Computed values

Calculations on an O vacancy with added 2 H near the interface of amorphous Al2O3 on amorphous InGa3Zn2O8 (0.8 Å into the amorphous InGa3Zn2O8 from interface 2) with HSE06 (remark: one site in one model; a lower structure may be missing; the passivant doesn't stay bonded at the defect; not checked against measurements) yield a binding energy (positive if bound) relative to 2 separate atoms of interstitial H 5.5 Å into the amorphous InGa3Zn2O8, Fermi level at the VBM of amorphous InGa3Zn2O8 of -0.38 eV, a BE (positive if bound) vs. 2 separate interstitial H 5.5 Å into a-InGa3Zn2O8, EF at the a-InGa3Zn2O8 gap centre of -0.38 eV and an energy gained by binding 2 separate interstitial H atoms from 5.5 Å into a-InGa3Zn2O8 (positive if bound), EF at the bottom of the a-InGa3Zn2O8 conduction band of -0.38 eV.